Formula  Case  Theory  Enthalpy of mixing from the two-dimensional end members GeSiP2 and SnSiP2 of the same structure type [meV per atom]
Sn2GeSi3P6  2D sheet  PET-MAD-S 1.6+D3(BJ) (machine-learned potential)  3.811